DFT results

Crystal; Symmetry; Functional; Remark; Formation enthalpy [eV per atom]
Cr₆Ta₇; #166; GGA-PBEsol; -; -0.04
Ir₄Mg₃Si; #139; GGA-PBEsol; -; -0.45
HgPb₂SnTe₄; #10; MACE-MPA-0 (machine-learned potential); -; -0.29
Al₂Co₃Zr; #123; GGA-PBEsol; -; -0.48
CuPt₄Ta₃; #47; GGA-PBEsol; -; -0.51
GeSc₄Se₈Sn; #160; AM05; doubtful: it includes the strain energy of another functional's geometry; -1.20
Zr4AsSe5; C2/m; MACE-MPA-0 (machine-learned potential); -; -1.30
Zr4Si4Te2SeS; Aem2; MACE-MPA-0 (machine-learned potential); doubtful: it relaxed to a cell whose proportions differ from the given one's by over 8%; -0.96
CuPt₂Ta; #123; r²SCAN; -; -0.51
MnCoPtNi; Pmmm; vdW-DF2; doubtful: it includes the strain energy of another functional's geometry; -0.01
CaCu₂Sn₂; #129; r2SCAN-L; -; -0.28
CaCu₄Sb₂; #136; TPSS; doubtful: it includes the strain energy of another functional's geometry; -0.22